First-principles data

orthorhombic Pd2BiAgO6 (Cmmm) was studied in r²SCAN+rVV10, where its maximum atomic magnetic moment μ_max equals 0.17 μB, its saturation magnetization equals 0.03 T, its absolute spin polarisation at the Fermi level equals 33 % and its energy by which FM order is favored over the best competing order equals 7.3 meV per magnetic atom. Within DFT (r2SCAN), Ta3Fe3C (Fd-3m) is found to have a maximum atomic magnetic moment μ_max of 2.55 μB, a saturation magnetization of 0.76 T, an absolute spin polarisation at the Fermi level of 59 % and an energy by which FM order is favored over the best competing order of 143 meV per magnetic atom. orthorhombic RhMn3 (Cmcm) was studied in DFT (r2SCAN), where its maximum atomic magnetic moment μ_max equals 3.78 μB, its saturation magnetization equals 0.88 T, its absolute spin polarisation at the Fermi level equals 7 % and its energy by which FM order is favored over the best competing order equals -242 meV per magnetic atom. Experiment gives RhMn3 (phase not stated) an ordered moment of 3.6 μB (for Mn, 77 K, neutron diffraction). monoclinic CoF3 (C2/m) was studied in r²SCAN+U, where its maximum atomic magnetic moment μ_max equals 3.10 μB, its saturation magnetization equals 0.00 T and its energy by which FM order is favored over the best competing order equals -158.4 meV per magnetic atom. Measurements on CoF3 (rhombohedral VF3 type, R-3c) find an ordered moment of 4.4 μB (for Co, neutron diffraction).